Simulation summary

| Compound | Case | Functional | Remark | Result |
|---|---|---|---|---|
| MnP-type NiGe | - | PBEsol | doubtful: it includes the strain energy of another functional's geometry | ΔH_f -0.37 eV/atom |
| pyrite-type SiP2(001) slab | 8.5 Å thick layer | PBEsol | - | mean NN distance 2.211 angstrom; film thickness (nucleus to nucleus) 7.264 angstrom; smallest interatomic separation 2.153 angstrom |